Calculated properties

CsVN2 in Fd-3m by HSE06 under pressure (with r²SCAN's cells and pressures) => least direct HSE06 gap's slope with the logarithm of the volume -2.22 eV